DFT results

- Ga₂MgSe₄ (I-4): r²SCAN+rVV10 net magnetization 0.00 μB per atom
- BiO₄Sc (Cmmm): DFT-r2SCAN net magnetization 0.00 μB per atom
- Tl2Cu2SnS4 (Ibam): HSEsol net magnetization 0.00 μB per atom
- CaO₆RaTi₂ (P4/mmm): DFT-HSE06 net magnetization 0.00 μB per atom
- As₂CaZn₂ (P-3m1): r²SCAN+rVV10 net magnetization 0.00 μB per atom
- CdCsLaTe₃ (Cmcm): r²SCAN+rVV10 net magnetization 0.00 μB per atom
- N₃Na₃Tc (P2₁/c): DFT-r2SCAN net magnetization 0.00 μB per atom
- CdGe₁₁Ta₁₈ (C2): DFT-r2SCAN net magnetization 0.00 μB per atom
- Bi₁₂In₃O₂₈Ti (P1): DFT-r2SCAN (remark: the magnetic order is undecided) net magnetization 0.00 μB per atom
- AlInMgTe₄ (I-4): DFT-HSE06 net magnetization 0.00 μB per atom
- HfO₅₆Y₁₆Zr₁₅ (R-3m): DFT-r2SCAN net magnetization 0.00 μB per atom
- BiSi₁₁Y₂₀ (Amm2): DFT-r2SCAN net magnetization 0.00 μB per atom
- Bi₃S₆Sb (R3m): HSE06+D3 net magnetization 0.00 μB per atom
- DyVO4 (I41/amd): r²SCAN+rVV10 (remark: 4f moments left out) net magnetization 0.00 μB per atom
- AsBa₈Bi₁₅O₄₈ (P312): DFT-r2SCAN net magnetization 0.00 μB per atom
- BeGeTe₄Tl₂ (I-42m): DFT-r2SCAN net magnetization 0.00 μB per atom
- O₄WZn (C2/m): DFT-r2SCAN net magnetization 0.00 μB per atom
- BiCaTl₂ (P4/mmm): r²SCAN+rVV10 net magnetization 0.00 μB per atom
- CaCu2In (P63/mmc): DFT-r2SCAN net magnetization 0.00 μB per atom
- Sr16RhV7O32 (P4/mmm): r²SCAN+U net magnetization 0.00 μB per atom
- Al₃₁O₄₈Pd (R3): DFT-r2SCAN (remark: the magnetic order is undecided) net magnetization 0.01 μB per atom
- CuO₃Ti (P-1): r²SCAN+U net magnetization 0.00 μB per atom
- Sm3WO6(BO3) (P63): DFT-r2SCAN (remark: 4f moments left out) net magnetization 0.00 μB per atom
- Cd₃Cu₂P₁₀ (R3m): r²SCAN+rVV10 net magnetization 0.00 μB per atom
- K3ScV2O8 (P-3m1): r²SCAN+rVV10 net magnetization 0.00 μB per atom
- Ag₄Hg₃Se₉Sn₂ (P1): r²SCAN+rVV10 net magnetization 0.00 μB per atom
- Bi₈La₁₀O₂₇ (P1): DFT-HSE06 net magnetization 0.00 μB per atom
- Cs₂HgPd₂ (Immm): DFT-r2SCAN net magnetization 0.00 μB per atom
- Al₉Er₂Pd₃ (Cmcm): DFT-r2SCAN (remark: 4f moments left out) net magnetization 0.00 μB per atom
- Zr3Te2S4 (P3m1): DFT-HSE06 net magnetization 0.00 μB per atom
- Y4InS2 (Cmcm): DFT-r2SCAN net magnetization 0.00 μB per atom
- MoOsBe (Pnma): DFT-r2SCAN net magnetization 0.00 μB per atom